When Fe2CoPt3 in P2/m, no. 10 is calculated with r2SCAN+rVV10 (remark: doubtful: it includes the strain energy of another functional's geometry), the E_f is -0.28 eV atom⁻¹. When In2S in P31m, no. 157 is calculated with HSE06 (remark: doubtful: it includes the strain energy of another functional's geometry), the E_f is -0.32 eV atom⁻¹. When NbS3-I is calculated with vdW-DF2 (remark: doubtful: it includes the strain energy of another functional's geometry), the E_f is -0.92 eV atom⁻¹. When Y2NiF8 in C2/m is calculated with PBEsol, the E_f is -3.43 eV atom⁻¹.